{"formula": "CdSeTe2Zn2", "sg": "P2", "case": "[010] axis strained uniaxially by +2.4%", "xc": "SCAN+rVV10", "mean atomic volume [Å³ per atom]": 25.5}